Simulation summary

Task: estimate the VASP (PBEsol) result for 10^18.5 cm⁻³ Zn-doped GaSb from growth at 700 °C and anion share 0 (remark: in holes, at the solubility limit).
Answer: log10 of the doping limit per cm³ 20.55

Q: What does our DFT code (r2SCAN) give for 10^16.65 cm⁻³ P-doped CdTe from growth at 800 °C and anion share 0.2 (remark: in holes, at the solubility limit)?
A: The log10 of the doping limit per cm³ is 19.59.

Q: What does VASP (PBEsol) give for WS₂ incorporating 10% MoS₂ and 10^20.55 niobium atoms per cm³, grown at 1100 °C with anion share 0.85 under a hydrogen pressure of 10^−2 bar and subsequently heat-treated at 500 °C (remark: hydrogen from H2 or its compound with the anion, whichever gives it the lower chemical potential; in holes, at the solubility limit)?
A: The log10 of the doping limit per cm³ is 20.95.

Q: What does VASP (PBEsol) give for 10^18.5 cm⁻³ Be-doped BP from growth at 1100 °C and anion share 1 (remark: in holes, at the solubility limit)?
A: The log10 of the doping limit per cm³ is 18.55.

Q: What does HSE (25% exact exchange in Si, 33% in Ge) defect energies in mass action give for Ge, doped with 10^19.8 cm⁻³ Ga, grown at 900 °C (remark: in holes, at the solubility limit)?
A: The log10 of the doping limit per cm³ is 20.72.

Task: estimate the VASP (PBEsol) result for GaP, doped with 10^18.3 cm⁻³ Mg, grown at 800 °C with anion share 0.9 and 10^−1.5 bar of hydrogen, annealed at 625 °C (remark: in holes, at the solubility limit).
Answer: log10 of the doping limit per cm³ 18.21

Q: What does VASP (PBEsol, Makov-Payne) give for Si-doped AlGaN (30% Al, [Si] = 10^19 cm⁻³) grown at 1200 °C with Δμ(N) = −1 eV (remark: the most electrons that any dose of the donor gives)?
A: The log10 of the doping limit per cm³ is 20.46.

Q: What does HSE (33% exact exchange) defect energies in mass action give for 10^17.65 cm⁻³ Zn-doped GaAs from growth at 800 °C and anion share 1 (remark: in holes, at the solubility limit)?
A: The log10 of the doping limit per cm³ is 19.31.

Task: estimate the VASP (PBEsol with hybrid band edges) result for 4H-SiC, doped with 10^19.6 cm⁻³ Al and 10^17.2 cm⁻³ Sn, grown at 1950 °C with anion share 0.5 and 10^−1 bar of hydrogen (remark: hydrogen from H2 or its compound with the anion, whichever gives it the lower chemical potential; in holes, at the solubility limit).
Answer: log10 of the doping limit per cm³ 17.21

Task: estimate the VASP (PBEsol with hybrid band edges) result for P/In co-doped CdTe (P: 10^17.5 cm⁻³, In: 10^16.3 cm⁻³, growth temperature: 480 °C, anion share: 0.3) (remark: in holes, at the solubility limit).
Answer: log10 of the doping limit per cm³ 16.44

Q: What does HSE (33% exact exchange) defect energies in mass action give for a crystal of GaP with beryllium doping of 10^17.7 per cm³, thermally annealed at 500 °C following 900 °C growth at anion share 0.45 under hydrogen at 10^−2 bar (remark: in holes, at the solubility limit)?
A: The log10 of the doping limit per cm³ is 19.17.

Q: What does our DFT code (r2SCAN) give for MoS₂ incorporating 25% WS₂ and 10^20.6 tantalum atoms per cm³, grown at 1100 °C with anion share 0.6 under a hydrogen pressure of 10^−4 bar and subsequently heat-treated at 675 °C (remark: hydrogen from H2 or its compound with the anion, whichever gives it the lower chemical potential; in holes, at the solubility limit)?
A: The log10 of the doping limit per cm³ is 20.86.

Task: estimate the VASP (PBEsol with hybrid band edges) result for 4H-SiC, doped with 10^20.4 cm⁻³ Al, grown at 2200 °C with anion share 1 and 10^−1 bar of hydrogen, annealed at 1200 °C (remark: hydrogen from H2 or its compound with the anion, whichever gives it the lower chemical potential; in holes, at the solubility limit).
Answer: log10 of the doping limit per cm³ 18.02

Q: What does VASP (PBEsol with hybrid band edges) give for As/Cl co-doped ZnTe (As: 10^17.5 cm⁻³, Cl: 10^17 cm⁻³, growth temperature: 450 °C, anion share: 0.3) (remark: in holes, at the solubility limit)?
A: The log10 of the doping limit per cm³ is 17.63.

Q: What does VASP (PBEsol with hybrid band edges) give for Cd/Te co-doped GaSe (Cd: 10^18.2 cm⁻³, Te: 10^20.5 cm⁻³, growth temperature: 900 °C, anion share: 1) (remark: in holes, at the solubility limit)?
A: The log10 of the doping limit per cm³ is 16.56.

Q: What does our DFT code (r2SCAN) give for silicon doped with 10^16.95 zinc atoms/cm³ and 10^16.56 phosphorus atoms/cm³ at a growth temperature of 1100 °C (remark: in holes, at the solubility limit)?
A: The log10 of the doping limit per cm³ is 16.67.

Q: What does VASP (PBEsol) give for SnO, doped with 10^18.3 cm⁻³ Tl, grown at 610 °C with anion share 1 (remark: in holes, at the solubility limit)?
A: The log10 of the doping limit per cm³ is 19.88.

Task: estimate the DFT code (r2SCAN) result for SnS, doped with 10^19.58 cm⁻³ Na, grown at 520 °C with anion share 1 (remark: in holes, at the solubility limit).
Answer: log10 of the doping limit per cm³ 20.51

Task: estimate the DFT code (r2SCAN) result for a cubic BN crystal with 10^17.9 beryllium atoms per cubic centimeter, grown at a temperature of 1300 °C and an anion share of 0.9 (remark: in holes, at the solubility limit).
Answer: log10 of the doping limit per cm³ 18.20

Task: estimate the VASP (PBEsol with hybrid band edges) result for a crystal of GaSb with beryllium doping of 10^16.8 per cm³, thermally annealed at 550 °C following 550 °C growth at anion share 0.65 under hydrogen at 10^−0.5 bar (remark: in holes, at the solubility limit).
Answer: log10 of the doping limit per cm³ 19.73

Task: estimate the HSE (33% exact exchange) defect energies in mass action result for 7% AlAs-alloyed AlSb:Zn (N_Zn = 10^19 cm⁻³, T_growth = 900 °C, anion share = 0.7) (remark: in holes, at the solubility limit).
Answer: log10 of the doping limit per cm³ 20.23

Q: What does our DFT code (r2SCAN) give for beryllium-doped CuAlS₂ with a dopant concentration of 10^16.5 cm⁻³, grown at 925 °C with anion and copper shares of 1 and 1 respectively (remark: in holes, at the solubility limit)?
A: The log10 of the doping limit per cm³ is 21.27.

Q: What does VASP (PBEsol with hybrid band edges) give for CuScO2, doped with 10^19.85 cm⁻³ Mg, grown at 1100 °C with anion share 0.7 and copper share 0 (remark: in holes, at the solubility limit)?
A: The log10 of the doping limit per cm³ is 18.75.

Q: What does HSE06 defect energies in mass action give for 4H-SiC, doped with 10^20.4 cm⁻³ Al, grown at 2200 °C with anion share 1 (remark: in holes, at the solubility limit)?
A: The log10 of the doping limit per cm³ is 19.38.